Computed values

According to r2SCAN meta-GGA, orthorhombic VRuNb₂O₈ (vanadium ruthenium niobium oxide) [Immm] (remark: doubtful: it includes the strain energy of another functional's geometry) has an energy of mixing from RuNbO4 and VNbO4 in the Cmmm structure of -4.703 meV/atom.

According to DFT (PBE), monoclinic ordered Ta₀.₅Nb₀.₅Ga₃ [C2/m] has a volume of 16.1 Å³/atom.